| Compound | Symmetry | Case | Method | Remark | Effective mass of electrons [m_e] |
|---|---|---|---|---|---|
| InGeTe3 | P-31m | sheet, thickness of 2 layers | HSE12 | - | 0.34 |
| MgZnGaPN4 | Pc | - | GGA-PBEsol | - | 0.31 |
| SrTcO3 | C2/m | - | GGA-PBEsol | - | 1.57 |
| Cs3RbKNaAs2 | P3m1 | - | MS1 | - | 0.18 |
| TiRhAs | F-43m | - | DFT-LDA | - | 0.60 |
| CaZnO2 | Pnma | - | TM | - | 0.33 |
| Cs2CaI4 | I4/mmm | - | rev-vdW-DF2 | - | 0.34 |
| CsRb3Pt2Bi4 | Amm2 | - | r²SCAN | - | 0.21 |
| Cs2CaClI3 | Immm | - | SG4 | - | 0.34 |
| CsThS2F | P21/m | - | SOGGA | doubtful | 1.00 |
| Mg2GeSiN4 | Pmn21 | - | OFR2 | - | 0.29 |
| Sn2ZnO3 | Pmn21 | sheet, thickness of 2 layers | DFT-LDA | - | 0.58 |
| AuInTe2 | I-42m | - | r²SCAN | - | 0.27 |
| Zn4SeS2Te | I-4 | - | GGA-PBEsol | - | 0.13 |
| Pd2TeSeO6 | Cm | - | rVV10 | doubtful | 1.02 |
| ZnPb2SnSe2S2 | P21/m | - | GGA-PBEsol | - | 0.31 |
| RbKMgH4 | I4mm | - | r2SCAN+rVV10 | - | 0.47 |
| Sc2Se3 | P21/m | - | DFT-LDA | doubtful | 0.77 |
| Y6S3Te2Se4 | P1 | - | r2SCAN+rVV10 | doubtful | 0.71 |
| ZnIn2Se4 | P-42m | - | vdW-DF | - | 0.12 |
| Ag3PSe4 | I-42m | - | rMGGAC | - | 0.18 |
| Ta2WMoO11 | R3m | sheet, thickness of 2 layers | r2SCAN+rVV10 | - | 0.61 |
| Y8Si3Ge5O28 | P1 | - | GGA-PBEsol | - | 0.51 |
| CsKPdH6 | F-43m | - | r²SCAN | - | 0.80 |
| CaBiTe2Br | C2/m | - | r²SCAN | - | 0.27 |
| CsK2OCl | P4/mbm | - | r2SCAN-L | - | 0.42 |
| BaScAuTe3 | P21/m | - | mBEEF | - | 0.48 |
| BeAg2SiTeSe3 | P1 | - | r²SCAN | - | 0.17 |
| Ag2ZnSnS4 | Pmc21 | - | r²SCAN | - | 0.15 |
| KNaLiRhH6 | F-43m | - | DFT-LDA | - | 0.66 |
| RbLiSnBr3Cl3 | P1 | - | r²SCAN | - | 0.92 |
| Pb3ZnSTe3 | Amm2 | - | HSE | - | 0.22 |